We ran rev-vdW-DF2 on adsorbed Al(CH3)3Br on the Al-terminated γ-TiAl(110) surface and found that its shortest Br–Al bond length between adsorbate and surface is 2.53 Å, its shortest C–Al bond length between adsorbate and surface is 2.46 Å, its Al-Br bond length of the adsorbed species is 2.61 Å and its d_max(Al-C) within the adsorbate is 2.05 Å.